crystal & space group & system & theory & remark & result \\
\hline
La2Mo2O7 & I41/amd & - & mTASK & - & density of states within about 0.4 eV of the Fermi energy 0.200 states/eV per atom; degree of spin polarisation around E$_{F}$ 100 %; highest spin magnetic moment among all atomic sites 1.946 μ_B \\
Cr$_{23}$C$_{6}$ & No. 225 & Re incorporated on the Cr sublattice (12-fold site), 1 in every 23 substituted & PBEsol & - & density of states within about 0.4 eV of the Fermi energy 0.835 states/eV per atom \\
ZnRh$_{3}$La$_{2}$Si$_{4}$ & No. 115 & Au incorporated on the Rh sublattice (5-fold site), 1 in every 12 substituted & LDA & - & density of states within about 0.4 eV of the Fermi energy 0.582 states/eV per atom \\
NbTi$_{2}$CN$_{2}$ & No. 107 & neutral missing N atom (next to 4 Nb and 2 Ti), supercell size: 54 atoms & r2SCAN & - & density of states within about 0.4 eV of the Fermi energy 0.350 states/eV per atom \\
Al$_{3}$MnBa & No. 221 & La incorporated on the Ba sublattice, 1 in every 8 substituted & r²SCAN+rVV10+SOC & doubtful & density of states within about 0.4 eV of the Fermi energy 0.335 states/eV per atom \\
δ′-NbN & P63/mmc & Zn substituting for Nb, 1 in 18 & HSE06 & - & density of states within about 0.4 eV of the Fermi energy 0.191 states/eV per atom \\
InAl$_{5}$Rh$_{2}$Y$_{6}$Ge$_{4}$ & No. 38 & - & PBEsol & - & density of states within about 0.4 eV of the Fermi energy 0.309 states/eV per atom; mixing enthalpy with respect to P$\bar{6}$2m Y$_{3}$RhAl$_{3}$Ge$_{2}$ and P$\bar{6}$2m Y$_{3}$RhIn$_{3}$Ge$_{2}$ 0.912 meV per atom \\
Sr4Au5Ge3 & Cm & - & BEEF-vdW & - & density of states within about 0.4 eV of the Fermi energy 0.331 states/eV per atom \\
NbW3Co3NiGe4 & Pm & - & LDA & - & density of states within about 0.4 eV of the Fermi energy 0.687 states/eV per atom \\
AlTi$_{3}$C & No. 166 & - & LDA & - & density of states within about 0.4 eV of the Fermi energy 0.700 states/eV per atom \\
LaAl2Si2 & I4/mmm & neutral Al vacancy, 45-atom cell & WC & - & density of states within about 0.4 eV of the Fermi energy 0.471 states/eV per atom \\
Ga$_{4}$ZnAu$_{3}$La$_{2}$ & No. 115 & neutral missing La atom, supercell size: 30 atoms & HSE06 & - & density of states within about 0.4 eV of the Fermi energy 0.384 states/eV per atom \\
AlZnY$_{2}$ & No. 38 & Cd incorporated on the Zn sublattice, 1 in every 6 substituted & optPBE-vdW & - & density of states within about 0.4 eV of the Fermi energy 1.027 states/eV per atom \\
NiPt$_{4}$IrSi$_{4}$ & No. 6 & - & r2SCAN & - & density of states within about 0.4 eV of the Fermi energy 0.386 states/eV per atom \\
ordered PtSe$_{1.6}$Te$_{0.4}$ & No. 164 & neutral Se-on-Pt antisite defect (site 2 of 3), supercell size: 45 atoms & HSE06+D3(BJ) & - & density of states within about 0.4 eV of the Fermi energy 0.195 states/eV per atom \\
Sr3RhN3 & P63/m & - & HSE06 & - & density of states within about 0.4 eV of the Fermi energy 0.156 states/eV per atom \\